Computed values

Calculations on the reaction NH2* + aniline → NHPh* + NH3 (surface group's replacement) on (101) surface of α-cristobalite SiO2 at a coverage of 4.9 NH2 nm⁻² (1.63 nm² cell) with transition-state theory on rev-vdW-DF2//r²SCAN+rVV10 (remark: not checked against measurements; the surface is metastable, as it has a lower form) yield a log10 of the first-order rate constant in s⁻¹ for barrier crossing from the adsorbed state at 100 °C of -6.4, a log10 of the first-order rate constant in s⁻¹ for barrier crossing from the adsorbed state at 200 °C of -2.5, a log10 of the first-order rate constant in s⁻¹ for barrier crossing from the adsorbed state at 300 °C of 0.1 and a log10 of the first-order rate constant in s⁻¹ for barrier crossing from the adsorbed state at 400 °C of 1.9.

With transition-state theory on rev-vdW-DF2//r²SCAN+rVV10, we obtain for the reaction SiH2Cl* → SiH* + HCl(g) (elimination from an adsorbed fragment; the group's Cl leaves with one of its own H atoms) at the two atoms of one dimer (Ge-SiH2Cl and Ge-H) on otherwise H-passivated Si(001)-2×1 surface (2.36 nm² cell) (remark: not checked against measurements) a log k (base 10, s⁻¹) relative to the beginning of the reaction pathway, T = 400 °C of -5.8, a log k (base 10, s⁻¹) relative to the beginning of the reaction pathway, T = 600 °C of -1.3, a log k (base 10, s⁻¹) relative to the beginning of the reaction pathway, T = 800 °C of 1.6 and a log k (base 10, s⁻¹) relative to the beginning of the reaction pathway, T = 1000 °C of 3.5.

Calculations on the reaction SiH2Cl2(g) → SiHCl2* + H* (dissociative adsorption) at the two atoms of one dimer (bare Si and bare Si) on otherwise Br-passivated Si(001)-2×1 surface (2.36 nm² cell) with transition-state theory on HSE06-D3(BJ)//r²SCAN+rVV10 with a CCSD(T) cluster correction (remark: r2SCAN+rVV10 missed its lab check on barriers) yield a log₁₀ of the first-order rate constant for reaction from the adsorbed state, in s⁻¹, at 800 °C of 9.8 and a log₁₀ of the first-order rate constant for reaction from the adsorbed state, in s⁻¹, at 1000 °C of 10.2.